{"formula": "unsupported 6-cation-layer Hf0.5Zr0.5O2 (-111) slab cleaved from the monoclinic P21/c phase", "case": "Hf and Zr in alternate planes, with 2 H2O taken up on each face, doped with 2 N for O and 1 O vacancy per 44 Å² cell, dopants in the outermost cation layer at the face with the higher vacuum level before doping", "xc": "one-shot HSE06 on r2SCAN+rVV10 orbitals and geometries", "remark": "not checked against measurements; sensitive to the arrangement of H; the k-mesh can miss a band edge", "ionisation potential at the surface with the higher vacuum level before doping [eV]": 6.38, "ionization energy of the face with the lower pre-doping vacuum level [eV]": 7.18, "electron affinity at the face with the higher vacuum level before doping [eV]": 0.98, "EA of the face with the lower vacuum level before doping [eV]": 1.79, "calculated band gap (counting any surface states) [eV]": 5.39}
{"formula": "a free-standing (001) film of 6 cation layers cut from monoclinic (P21/c) ZrO2", "case": "2×1 cell, bare, doped with 1 N for O and 1 F for O per 54 Å² cell, dopants in the middle layers", "xc": "r2SCAN+rVV10", "remark": "not checked against measurements; the k-mesh can miss a band edge", "ionisation energy I measured to the upper of the slab's two vacuum levels [eV]": 7.88, "IP (surface with the lower vacuum level) [eV]": 7.75, "higher-vacuum-level-side electron affinity [eV]": 3.95, "electron affinity (EA) on the lower-vacuum-level side [eV]": 3.82, "calculated band gap (counting any surface states) [eV]": 3.93}
{"formula": "free-standing (111) slab of polar orthorhombic (Pca21) HfO2 with 3 cation layers", "case": "polar c axis, 4 O replaced with F (2 F per O) on each face of a 45 Å² surface cell", "xc": "HSE06 on r2SCAN+rVV10 geometries", "remark": "this method missed its lab check; it may have no barrier to the lower form; only metastable; the k-mesh can miss a band edge", "ionization energy from the bulk VBM at the positive polar surface [eV]": 10.24, "E_vac − E_VBM(bulk) at the negative polar surface [eV]": 10.94}
{"formula": "unsupported 6-cation-layer Hf0.5Zr0.5O2 (001) slab cleaved from the monoclinic P21/c phase", "case": "Hf and Zr in alternate planes, 2×1 cell, bare, doped with 1 La for Hf and 1 F for O per 53 Å² cell, dopants in the second cation layer at the face with the lower vacuum level before doping", "xc": "r2SCAN+rVV10", "remark": "not checked against measurements; the k-mesh can miss a band edge", "ionisation potential at the surface with the higher vacuum level before doping [eV]": 7.95, "ionization energy of the face with the lower pre-doping vacuum level [eV]": 8.06, "electron affinity at the face with the higher vacuum level before doping [eV]": 3.71, "EA of the face with the lower vacuum level before doping [eV]": 3.82, "calculated band gap (counting any surface states) [eV]": 4.24}